HfWO4 (space group Pc) / SevenNet-0 (machine-learned potential) / G_VRH 39.04 GPa / isotropic Young's modulus in the Voigt–Reuss–Hill (VRH) scheme 108.0 GPa / Voigt-Reuss-Hill Poisson ratio ν_VRH 0.383 / aggregate compressional wave velocity VP 4.527 km s⁻¹ / transverse wave speed cT in a polycrystalline solid 1.974 km s⁻¹ / Debye temperature derived from elastic moduli 291.7 K
lead(II) selenide, 2D sheet / PW91 / theoretical min. direct gap 1.291 eV
WCo2 (space group I4/mmm) / PW91 / density of states within about 0.2 eV of the Fermi energy 1.424 states/eV per atom / mean carrier speed at the Fermi energy 1.831 10⁵ m/s / spin polarization ratio near the Fermi energy -41.83 % / max. atomic spin moment ms 0.317 Bohr magnetons
SnSSe, 2D sheet / HSE06 (remark: doubtful) / electron affinity 5.1 eV